Simulation summary

Ni3PdSi8 [P4/mmm] by MACE-MPA-0 (machine-learned potential) => shear modulus (Hill average) 32.10 GPa, Young's modulus (Hill average) 89.96 GPa, elastic constant C11 199.0 GPa, elastic constant C12 117.0 GPa, elastic constant C13 131.0 GPa, elastic constant C33 213.5 GPa